DFT results

When a substitutional Mg impurity at the Hf site (MgHf) in polar orthorhombic hafnium oxide (No. 29) (spin-polarized, total moment 1 μB at charge state -1 and 0 μB at charge state -2) is calculated with DD-r2SCAN (remark: one charge is never the lowest (negative U); such values missed their lab check), the energy released on relaxing charge state -1 from the equilibrium geometry of charge state -2 to its own is 1.31 eV, the dimensionless Huang–Rhys coupling constant S for the defect relaxing in charge state -1 from its charge -2 geometry is 38, the effective phonon energy ħΩ in charge state -1, along the -1/-2 configuration coordinate is 30 meV, the energy released on relaxing charge state -2 from the equilibrium geometry of charge state -1 to its own is 1.48 eV, the dimensionless Huang–Rhys coupling constant S for the defect relaxing in charge state -2 from its charge -1 geometry is 39 and the effective phonon energy ħΩ in charge state -2, along the -1/-2 configuration coordinate is 34 meV.
We ran HSE06 on the O-H pair (O(C)–H(i)) in 4H-silicon carbide (quasi-cubic (k) C site, total magnetic moment 0 μB for q = +1 and 1 μB for q = 0, metastable configuration for q = +1) (remark: such values missed their lab check) and found that its energy released on relaxing charge state +1 from the equilibrium geometry of charge state 0 to its own is 0.45 eV, its dimensionless Huang–Rhys coupling constant S for the defect relaxing in charge state +1 from its charge 0 geometry is 11, its effective phonon energy ħΩ in charge state +1, along the +1/0 configuration coordinate is 37 meV, its effective phonon energy ħΩ in charge state 0, along the +1/0 configuration coordinate is 41 meV and its emission FWHM at 0 K for hole capture in charge state 0 is 0.36 eV.
We ran DD-r2SCAN on the Li-vacancy pair (LiGa–VO) in β-gallium oxide (CN(Ga site) = 6 O at 2.00 Å on average, CN(O site) = 3 Ga at 1.87 Å on average, total moment 1 μ_B in the -1 charge state and 0 μ_B in the -2 charge state, using the metastable structure of the -1 charge state) (remark: one charge is never the lowest (negative U); such values missed their lab check) and found that its energy released on relaxing charge state -1 from the equilibrium geometry of charge state -2 to its own is 1.38 eV, its dimensionless Huang–Rhys coupling constant S for the defect relaxing in charge state -1 from its charge -2 geometry is 45, its effective phonon energy ħΩ in charge state -1, along the -1/-2 configuration coordinate is 27 meV, its energy released on relaxing charge state -2 from the equilibrium geometry of charge state -1 to its own is 1.54 eV, its dimensionless Huang–Rhys coupling constant S for the defect relaxing in charge state -2 from its charge -1 geometry is 41 and its effective phonon energy ħΩ in charge state -2, along the -1/-2 configuration coordinate is 33 meV.
We ran HISS on the Si-vacancy pair (SiAl–VN) in 2H-aluminum nitride (spin magnetic moments of 1 and 0 μB in charge states +3 and +2, respectively, metastable in charge state +3) (remark: one charge is never the lowest (negative U); the pair isn't bound at some charges; such values missed their lab check) and found that its energy released on relaxing charge state +3 from the equilibrium geometry of charge state +2 to its own is 1.22 eV, its dimensionless Huang–Rhys coupling constant S for the defect relaxing in charge state +3 from its charge +2 geometry is 31, its effective phonon energy ħΩ in charge state +3, along the +3/+2 configuration coordinate is 35 meV, its energy released on relaxing charge state +2 from the equilibrium geometry of charge state +3 to its own is 1.27 eV, its dimensionless Huang–Rhys coupling constant S for the defect relaxing in charge state +2 from its charge +3 geometry is 30 and its effective phonon energy ħΩ in charge state +2, along the +3/+2 configuration coordinate is 39 meV.